DFT results

With PBEsol, we obtain for Si: the Si(001) surface with 1 P and 1 H added, and 3 Si removed, structure 7f6780 an energy relative to the starting structure of -0.41 eV.